- non-crystalline InGaZnO4, In atom (with a share of the trapped electrons; neighbours O at 2.16, 2.16, 2.21 and 2.29 Å; nearest metal Zn at 2.79 Å; 1.71 Å from the defect) at an O vacancy (charge 0; the missing O was bonded to 1 In and 3 Zn; nearest metals Zn at 1.6 Å, In at 1.7 Å, Zn at 1.8 Å, Zn at 2.8 Å and Zn at 3.3 Å): DFT (r2SCAN) (remark: such values missed their lab check, which had only other elements; a learned potential made the glass; includes a lasting rearrangement of the glass) ¹¹⁵In NMR quadrupolar coupling parameter C_Q -139 MHz, EFG asymmetry parameter η 0.66